Calculated properties

Crystal; Space group; Case; Functional; Remark; Average inverse relaxation time for phonon-defect scattering at 1.5 THz (mass term only) [ns⁻¹]
ZnInGaO4; R3m; V on Ga's site, ordered model, charge +2, no free-carrier scattering, 1e20 defects/cm³; HSE06 (partly with r2SCAN force constants) + T-matrix and Boltzmann transport; "the same calculation in r2SCAN missed its lab check on dopants that give free carriers; the real, disordered material conducts heat much less well"; 0.036